Computed values

[r2SCAN] Ag₂CdGeTe₄ in No. 82, neutral antisite Cd on the Ge sublattice, simulation box of 32 atoms: calculated maximum bandgap in the neighbourhood of the Fermi energy = 0.572 eV, calculated energy gap between occupied and unoccupied states = 0.000 eV